formula  symmetry  system  functional  electronic DOS in a window of about ±0.2 eV centered on the Fermi energy [states/eV per atom]
Au2Ga2SSe3  #156  -  r2SCAN+D4  0.286
Cd2Sn2S3Te  #47  at 4 GPa  DFT (PBE)  0.198
tantalum molybdenum carbide (Ta4MoC5)  #166  +1.5% biaxial strain in the (10-10) plane, other dimensions held  BLYP  0.380
tantalum molybdenum nitride (TaMoN2)  #164  -  r2SCAN meta-GGA  0.382